First-principles data

hydroxylated monoclinic HfO2(-111), with 2.3 terminal OH and 2.3 bridging OH per nm², band of the antisymmetric C-H stretch of CH3 bonded to Al and Hf (one mode per cell) at the reacting site after the step O-H* + AlMe3 → O-AlMe2* + CH4, 1.3 nm² cell
functional: rev-vdW-DF2
remark: not checked against measurements; the product may have lower forms
IR intensity per cell with the field normal to the surface: 0.1 km/mol

tetragonal (P42/nmc) HfO2 co-doped with 3.12 at.% La and 3.12 at.% V (cation basis), fully relaxed, single Hf30LaVO64 SQS
functional: DFT-PBEsol
remark: not checked against measurements; the tetragonal cell is distorted, and is tetragonal only on average
shortest axis of the pseudocubic unit cell: 5.067 Å
intermediate pseudocubic lattice constant: 5.077 Å
longest edge of the pseudocubic cell: 5.210 Å

reaction of H3PO4 with Ge(OH)3–OSiH3 (model compound for oxidized SiGe) that cleaves the Ge–O linkage in aqueous solution, explicit solvation by 2 further H2O, 1 mol dm⁻³ etchant, by an associative mechanism
functional: ωB97M-V/C-PCM//B3LYP-D4
remark: this method missed its lab check
G_rel of the reactant complex (RC) at 25 °C, with the infinitely separated reactants set to zero: 26.5 kJ/mol
free energy of the Ge–O bond-forming transition state TS1 relative to the isolated reactants at 25 °C: 9.0 kJ/mol
ΔG of the first intermediate (adduct) vs. separated reactants at 25 °C: -4.4 kJ/mol
Gibbs energy ΔG of the 2nd intermediate (addition complex) relative to the infinitely separated reactants at 25 °C: 36.9 kJ/mol
free energy of the third transition state (Ge-O bond breaking) with respect to the isolated reactants at 25 °C: 33.4 kJ/mol
Gibbs energy ΔG of the post-reactive complex relative to the reactants at infinite separation (25 °C): 16.1 kJ/mol

oxygen vacancy (V_O) in amorphous indium tin zinc oxide with In:Sn:Zn = 1:1:1
functional: DFT-HSE06
remark: a learned potential made the glass; not checked against measurements; the RPA puts such levels lower in energy; leaves out sites that trap nothing; some of its traps are shallow in r2SCAN, and may ionise in a larger cell
standard deviation of the (+2/0) charge transition level over sites: 0.42 eV
σ[ε(+2/0)] over sites, any downhill hops included for each charge state: 0.34 eV
σ of ε(+2/0) over sites, both charges on the same site: 0.33 eV